- Sc3InN4 in R-3m: DFT (LDA) theoretical energy gap 0.56 eV